We ran DFT (PBE) on MoSTe [F-43m] and found that its lowest optical phonon at the zone centre (negative if imaginary) is 78.65 cm⁻¹.

We ran DFT (PBEsol) on NbInS₂ [P-6m2] and found that its lowest optical phonon at the zone centre (negative if imaginary) is 13.02 cm⁻¹.

When Sr₂ZrSnO₆ [Fm-3m] (in the unit cell of Ba₂ZrSnO₆) is calculated with DFT (PBEsol), the lowest optical phonon at the zone centre (negative if imaginary) is -149.7 cm⁻¹.

We ran DFT (PBEsol) on Sn2GeSiO8 [Cmmm] (+2.4% uniaxial strain along [001], other dimensions held) and found that its lowest optical phonon at the zone centre (negative if imaginary) is 121.0 cm⁻¹.

We ran MACE-MPA-0 (machine-learned potential) on MnRu₃Pt₂Pd₂ [Pmmm] (remark: not the ground state) and found that its lowest optical phonon at the zone centre (negative if imaginary) is 88.67 cm⁻¹.

When WMoS2Se2 [P-6m2] (-1.5% biaxial strain in the (0001) plane) is calculated with GFN1-xTB (tight binding) (remark: doubtful: it relaxed to a cell whose proportions differ from the given one's by over 8%), the lowest optical phonon at the zone centre (negative if imaginary) is 26.10 cm⁻¹.

We ran r2SCAN meta-GGA on fluorite cadmium fluoride and found that its lowest optical phonon at the zone centre (negative if imaginary) is 223.7 cm⁻¹, its mean electronic relative permittivity is 2.647, its long-wavelength refractive index (mean over directions) is 1.627 and its birefringence (extraordinary less ordinary index) is 0.000. Experiment gives it an electronic permittivity of 2.4 (fluorite, 80 K) and a refractive index of 1.56 (C1 (fluorite), at 589 nm).

We ran r²SCAN+rVV10 on GeO (germanium monoxide) [P4/nmm] (under 0.5 GPa) and found that its lowest optical phonon at the zone centre (negative if imaginary) is 129.6 cm⁻¹.